Simulation summary

Formula	Space group	Case	Functional	Remark	Result	measured
Bi2SSe2	C2/m	-	HSE06+D3(BJ)	-	formation energy -0.39 eV per atom	-
Bi2S2Se	R-3m	-	PET-MAD-S 1.6+D3(BJ) (machine-learned potential)	-	bulk modulus 36 GPa	-
barium orthogermanate	I4/mmm	-	HSE06	-	calculated smallest direct gap 4.561 eV	-
Cs2NaInI4	P2/m	+2% biaxial strain in the (001) plane	PBEsol	-	energy relative to the unstrained cell 1.451 meV/atom; mean in-plane stress, positive in tension 0.254 GPa	-
CdPbSe2	Pmc21	-	SG4	-	formation energy -0.40 eV per atom	-
NaHgI3	C2/m	-	r²SCAN	-	mean electron effective mass 0.35 electron masses	-
BaSrIn4O8	P-31m	-	r2SCAN+D3(BJ)-ATM	-	hole mass (harmonic mean over directions) 3.196 m_e	-
ZrWAg	P4/nmm	-	HSE06	-	density of states within about 0.2 eV of the Fermi level 0.398 states/eV per atom	-
SnC5Si2	I-4	-	GFN1-xTB (tight binding)	-	mean electron effective mass 0.96 electron masses	-
Mg2AlNbO6	Fm-3m	-	SevenNet-0 (machine-learned potential)	-	highest zone-centre vibration of the computed cell 973.9 cm⁻¹	-
ZrAu2Ga	Fm-3m	at the lattice parameters of ZrCu2Ga	HSE06	-	density of states within about 0.2 eV of the Fermi level 0.237 states/eV per atom	-
HfPt2Ag	P4/mmm	-	PBEsol	without LO-TO splitting	highest zone-center phonon frequency 181 cm⁻¹	-
L12 FePd3	Pm-3m	+1.5% biaxial strain in the (110) plane	OFR2	-	net magnetic moment 1.08 μB per atom	unstrained FePd3 (Cu3Au type (L1_2), Pm-3m): saturation moment per atom = 0.975 μB
NiSn	P6_3/mmc	-	PET-OMat-S (machine-learned potential)	-	lowest optical phonon at the zone centre (negative if imaginary) 131.0 cm⁻¹	-
SrCaHf2N4	P4mm	+0.8% (001) biaxial strain	HSE06	-	calculated smallest direct gap 2.621 eV	-
ordered MgSe0.2Te0.8	I-4m2	at the lattice parameters of Mg5STe4	HSE06	-	calculated smallest direct gap 3.196 eV	-
LaScPt2	Amm2	on the lattice of LaYPt2	HISS	-	calculated band gap 0.00 eV	-
MgPb2SnS4	P2/m	-	r²SCAN	-	volume 23.9 Å³ per atom	-
distrontium cuprate	Immm	uniaxially strained by +2% along [001]	PBEsol	-	density of states within about 0.2 eV of the Fermi level 0.121 states/eV per atom; energy relative to the unstrained cell 3.045 meV/atom; uniaxial stress, positive in tension 3.333 GPa	-
Hg5S2Se3	Imm2	-	PBEsol+D3	without LO-TO splitting	highest zone-center phonon frequency 301 cm⁻¹	-
FeCo3S4	I-42m	-	PBEsol+SOC	-	calculated band gap 0.00 eV	-
calcium pyrovanadate	C2/m	-	PBEsol	-	mean electron effective mass 1.92 electron masses	-
Hf2GaN	P6_3/mmc	-	WC	-	density of states within about 0.2 eV of the Fermi level 0.302 states/eV per atom	-
PbSnSSe	R3m	+2.4% (0001) biaxial strain	r²SCAN	without LO-TO splitting	highest zone-center phonon frequency 220 cm⁻¹	-